Task: estimate the r2SCAN+rVV10 with HSE06 band edges result for a Ge2ON2 (110) [Cmc21]/Ca3BN3 (110) [P4/mmm] stack.
Answer: valence offset (film less substrate) -2.72 eV and conduction offset (film less substrate) 0.448 eV

Task: estimate the r2SCAN+rVV10 with HSE06 band edges result for a Li2CeP2 (0001) [P-3m1]/NaYS2 (0001) [R-3m] stack.
Answer: valence offset (film less substrate) 1.53 eV and conduction offset (film less substrate) -0.219 eV

Task: estimate the r2SCAN+rVV10 with HSE06 band edges result for a BaNb2O6 (001) [C2221]/YCuS2 (100) [Pnma] stack.
Answer: valence offset (film less substrate) -3.35 eV and conduction offset (film less substrate) -1.66 eV

Task: estimate the r2SCAN+rVV10 with HSE06 band edges result for a K2PtS2 (011) [Immm]/SnSe (010) [Cmcm] stack.
Answer: valence offset (film less substrate) -0.240 eV and conduction offset (film less substrate) 1.67 eV

Task: estimate the r2SCAN+rVV10 with HSE06 band edges result for a TmNiSb (110) [F-43m]/Ge (110) [Fd-3m] stack, fit 2 (remark: 4f levels left out).
Answer: valence offset (film less substrate) -0.358 eV and conduction offset (film less substrate) -0.646 eV

Task: estimate the r2SCAN+rVV10 with HSE06 band edges result for R-3m NaScO2(0001) on P-3m1 MgCl2(0001).
Answer: valence offset (film less substrate) 5.95 eV and conduction offset (film less substrate) 4.74 eV

Task: estimate the r2SCAN+rVV10 with HSE06 band edges result for P-3m1 CaO2H2(0001) on R-3m Sb2Te3(0001).
Answer: valence offset (film less substrate) -1.29 eV and conduction offset (film less substrate) 4.64 eV

Q: What does r2SCAN+rVV10 with HSE06 band edges give for a ZrO2 (110) [Pca21]/Lu2WO6 (001) [P2/c] stack?
A: The valence offset (film less substrate) is 0.201 eV and the conduction offset (film less substrate) is 0.959 eV.

Task: estimate the r2SCAN+rVV10 with HSE06 band edges result for an AlInN2 (100) [Pmc21] [wurtzite (11-20)]/AlAs (110) [F-43m] stack.
Answer: valence offset (film less substrate) -0.616 eV and conduction offset (film less substrate) -0.0805 eV

Task: estimate the r2SCAN+rVV10 with HSE06 band edges result for a ZrO2 (110) [Pca21]/CdSe (110) [F-43m] stack.
Answer: valence offset (film less substrate) -1.99 eV and conduction offset (film less substrate) 2.12 eV

Task: estimate the r2SCAN+rVV10 with HSE06 band edges result for P41212 SiO2(101) on P-3m1 Ba5Nb4O15(0001).
Answer: valence offset (film less substrate) -3.69 eV and conduction offset (film less substrate) -0.238 eV

Task: estimate the r2SCAN+rVV10 with HSE06 band edges result for a ZnGeN2 (010) [Pna21]/BiNbO4 (010) [Pnna] stack.
Answer: valence offset (film less substrate) 1.38 eV and conduction offset (film less substrate) 0.505 eV

Q: What does r2SCAN+rVV10 with HSE06 band edges give for I4/mmm Ba2PbO4(110) on Fm-3m SrO(100)?
A: The valence offset (film less substrate) is -0.192 eV and the conduction offset (film less substrate) is -2.56 eV.

Task: estimate the r2SCAN+rVV10 with HSE06 band edges result for Pnma K2SO4(010) on F-43m NbFeSb(110).
Answer: valence offset (film less substrate) -4.37 eV and conduction offset (film less substrate) 1.96 eV

Task: estimate the r2SCAN+rVV10 with HSE06 band edges result for P63/mmc GaSe(0001) on P-3m1 SrZn2As2(0001).
Answer: valence offset (film less substrate) -0.941 eV and conduction offset (film less substrate) -0.235 eV

Task: estimate the r2SCAN+rVV10 with HSE06 band edges result for a RuSi (100) [P213]/SrCaGe (100) [Pnma] stack.
Answer: valence offset (film less substrate) 0.0887 eV and conduction offset (film less substrate) -0.0713 eV

Q: What does r2SCAN+rVV10 with HSE06 band edges give for a TlErS2 (0001) [R-3m]/BaMg2As2 (0001) [P-3m1] stack (remark: 4f levels left out)?
A: The valence offset (film less substrate) is 0.00104 eV and the conduction offset (film less substrate) is 0.240 eV.

Q: What does r2SCAN+rVV10 with HSE06 band edges give for a MoS2 (0001) [P63/mmc]/AlF3 (0001) [R-3c] stack?
A: The valence offset (film less substrate) is 8.73 eV and the conduction offset (film less substrate) is -0.566 eV.

Q: What does r2SCAN+rVV10 with HSE06 band edges give for a CaZnF4 (001) [I41/a]/CaO (100) [Fm-3m] stack?
A: The valence offset (film less substrate) is -4.02 eV and the conduction offset (film less substrate) is -1.51 eV.

Task: estimate the r2SCAN+rVV10 with HSE06 band edges result for a SnSe2 (0001) [P-3m1]/PoO2 (111) [Fm-3m] stack.
Answer: valence offset (film less substrate) 0.0378 eV

Task: estimate the r2SCAN+rVV10 with HSE06 band edges result for F-43m GaN(110) on Fm-3m GeTe(100).
Answer: valence offset (film less substrate) -2.37 eV and conduction offset (film less substrate) 0.351 eV

Task: estimate the r2SCAN+rVV10 with HSE06 band edges result for a Bi2Se3O10 (11-1) [C2/c]/SnTe (100) [Fm-3m] stack.
Answer: valence offset (film less substrate) -3.84 eV and conduction offset (film less substrate) 0.593 eV

Task: estimate the r2SCAN+rVV10 with HSE06 band edges result for P63/mmc BN(0001) on P-3c1 Mg4Ta2O9(0001).
Answer: valence offset (film less substrate) -1.16 eV and conduction offset (film less substrate) -1.53 eV

When the interface of SnS with CdS is measured, the valence band offset is 1.59 eV (SnS's edge is the higher, film, chemical bath SnS on chemical bath CdS, XPS) and the conduction band offset is 0.49 eV (SnS's edge is the higher, film, chemical bath SnS; from valence offset and gaps, XPS).
Q: What does r2SCAN+rVV10 with HSE06 band edges give for a CdS (110) [F-43m]/SnS (100) [Pnma] stack?
A: The valence offset (film less substrate) is -1.29 eV and the conduction offset (film less substrate) is -0.406 eV.